solution equilibrium [Ge(C2O4)(OH)4]^2- + C2H2O4 <=> [Ge(C2O4)2(OH)2]^2- + 2 H2O with water as the solvent, ligand, in any protonation state: oxalate by ωB97M-V/C-PCM//B3LYP-D4 with no outer waters (remark: not checked against measurements, and ωB97M-V/SMD's mean absolute error on binding constants is 9.3 log units) => logarithm of the equilibrium constant (log_10 K) at 25 °C 19.7
the aqueous equilibrium [TeF3(OH)] + HF ⇌ [TeF4(H2O)] by LC-ωPBE-D3(BJ)/SMD//B3LYP-D4 with no outer waters (remark: not checked against measurements, and ωB97M-V/SMD's mean absolute error on binding constants is 9.3 log units) => logarithm of the equilibrium constant (log_10 K) at 25 °C 0.5